Simulation summary

monoclinic CrRuF₇ (chromium ruthenium fluoride) [P2₁/m, no. 11] was studied in r2SCAN+U, where its density equals 4.01 g/cm³ and its energy above competing phases equals 72 meV/atom. NaCu2NbS4 [Ama2] was studied in DFT (r2SCAN), where its formation energy equals -0.89 eV/atom. Within DFT (r2SCAN), hexagonal CoPd₃Pt₂ intermetallic [P-62m, no. 189] is found to have a formation energy of 0.00 eV/atom. Within DFT-PBE, cubic Li₃Ni₄Al₉ intermetallic [Pm-3m, no. 221] is found to have a magnetic moment of 0.00 μB/atom. Within DFT-PBE, tetragonal HoSeF [P4/nmm, no. 129] (compare: structure) (remark: 4f levels left out) is found to have a band gap in PBE of 1.01 eV. BaCaCl2F2 [P4mm] was studied in r2SCAN+rVV10, where its formation energy equals -3.60 eV/atom. tetragonal cesium azide was studied in DFT (r2SCAN), where its magnetic moment equals 0.00 μB/atom. Ba2SrInO [P4/mmm] was studied in r2SCAN+rVV10, where its density equals 5.26 g/cm³, its energy above competing phases equals 37 meV/atom, its cohesive energy equals 3.82 eV/atom and its states at Fermi level equals 0.72 per eV per atom. tetragonal Mn₂TlAsTe [P4mm, no. 99] was studied in DFT (r2SCAN), where its magnetic moment equals 0.00 μB/atom. Within hybrid DFT (HSE06), rhombohedral KLi₆AsSe₂ [R-3m, no. 166] is found to have a computed least direct gap of 2.64 eV. tetragonal YbAl₂O₄Cl [P4/mmm, no. 123] was studied in DFT-PBEsol, where its energy to lift an f electron into the empty bands, in the Hubbard-I limit equals 6.1 eV. monoclinic La₂NiRhO₆ (lanthanum nickel rhodium oxide) [P2₁/c, no. 14] was studied in r2SCAN+U, where its largest atomic moment equals 1.65 μB, its magnetisation equals 0.00 T and its lead of parallel spins over the best other order equals -3 meV per magnetic atom.